Calculated properties

ZrHfO4 (P-4m2) by DFT (PBE) (remark: doubtful: it includes the strain energy of another functional's geometry) → formation energy -3.40 eV per atom
IrPtGeSi (P2₁/m) by RPBE → density of states within about 0.2 eV of the Fermi level 0.152 states/eV per atom
InPS₂Te₂ (C2) by PBE+D3(BJ) (remark: doubtful: the gap is so narrow that the bands may be inverted) → hole mass (harmonic mean over directions) 0.626 m_e
MgZn₅O₆ (P-3m1) by DFT (PBE) → electron effective mass 0.20 electron masses
GaAl₄Sb₅ (Imm2), -1% uniaxial strain parallel to [010] by DFT (PBEsol) → volume 29.1 Å³ per atom
Al₅As₂Sb₃ (R3m) by PET-OMat-S (machine-learned potential) → elastic constant C44 28.01 GPa, Poisson's ratio (Hill average) 0.261, Vickers hardness (empirical estimate) 4.702 GPa, longitudinal speed of sound in a polycrystal 4.953 km/s, transverse speed of sound in a polycrystal 2.816 km/s, elastic Debye temperature 308.8 K
CdPbO₂ (P4/mmm) by DFT (PBE) → density of states within about 0.2 eV of the Fermi level 0.095 states/eV per atom
cadmium monoxide (P4/nmm) by DFT-LDA (remark: doubtful) → density of states within about 0.2 eV of the Fermi level 0.131 states/eV per atom